crystal & system & method & remark & relative enthalpy at 298 K (vs. separated reactants) [kJ/mol] \\
\hline
entrance-channel complex of the gas-phase WCl5 + C6H5OH → W(OC6H5)Cl4 + HCl reaction & doublet; second reactant: a molecular model of a phenolic hydroxyl; surface modeled: an oxidised carbon mask, or a resist & r2SCAN-D4//ωB97X-D3(BJ) & not checked against measurements; strong spin-orbit coupling is left out & -52.2 \\
the product complex of the gas-phase ligand exchange MoF5 + Zn(C2H5)2 → Mo(C2H5)F4 + Zn(C2H5)F & doublet & r2SCAN-D4//ωB97X-D3(BJ) & not checked against measurements & -153.3 \\
reactant complex of the gas-phase protolysis RhCp(CO)2 + HCOOH → Rh(HCOO)(CO)2 + CpH & singlet & PW6B95-D3(BJ)//ωB97X-D3(BJ) & not checked against measurements & -25.5 \\
product complex for the gas-phase protonolysis reaction NbF5 + HI → NbF4I + HF & singlet & PBE0-D3(BJ)//ωB97X-D3(BJ) & not checked against measurements & 12.2 \\
reactant complex of the gas-phase reaction Al(CH3CH(CH3)O)(CH3)2 + Si(NH2)(OSiH3)3 → Al(NHSi(OSiH3)3)(CH3)2 + CH3CH(CH3)OH & singlet; second reactant: a molecular model of an amino group on oxide; surface modeled: silicon oxynitride & PBE0-D3(BJ)//ωB97X-D3(BJ) & not checked against measurements & -111.0 \\
reactant complex of the gas-phase protolysis Cu(acac)2 + CH3OH → Cu(CH3O)(acac) + Hacac & doublet; Hacac: acetylacetone (enol), acac: acetylacetonate & PBE0-D3(BJ)//ωB97X-D3(BJ) & not checked against measurements & -26.7 \\
encounter complex for gas-phase conversion of TiF4 and Al(CH3)2Cl into TiClF3 and Al(CH3)2F by ligand exchange & singlet & PW6B95-D3(BJ)//ωB97X-D3(BJ) & not checked against measurements & -51.6 \\
intermediate of the gas-phase ligand exchange CoCp2 + AlH3 → CoHCp + AlH2Cp & doublet, with both the old and the new bonds & PW6B95-D3(BJ)//ωB97X-D3(BJ) & not checked against measurements & -59.5 \\
an intermediate of the gas-phase addition MoO2I2 + BH3 → MoH(O)(BH2O)I2 & singlet, with both the old and the new bonds & ωB97M-V//ωB97X-D3(BJ) & not checked against measurements & -79.9 \\
reactant-complex minimum on the gas-phase potential energy surface for the silylation RuF5 + SiH4 → Ru(SiH3)F4 + HF & quartet & PW6B95-D3(BJ)//ωB97X-D3(BJ) & not checked against measurements & -69.4 \\
product complex of the gas-phase reaction Si(CH3)2(N(CH3)2)2 + Si(OH)2(OSiH3)2 → Si(CH3)2(N(CH3)2)(OSi(OH)(OSiH3)2) + HN(CH3)2 & singlet; second reactant: a molecular model of a geminal silanol; surface modeled: silica & PBE0-D3(BJ)//ωB97X-D3(BJ) & not checked against measurements & -126.0 \\
reactant complex (RC) for the insertion reaction CuI + SiH2 → Cu(SiH2I) in the gas phase & singlet & ωB97M-V//ωB97X-D3(BJ) & not checked against measurements & -164.6 \\